With Boltzmann equation in the hybrid HSE06, we obtain for Y2SnSe in I41/amd a coherence fraction κ_C/κ_L at 300 K (HSE06, BTE) of 2.46 % and a HSE06-BTE average phonon linewidth normalized by frequency at 300 K of 0.79 %.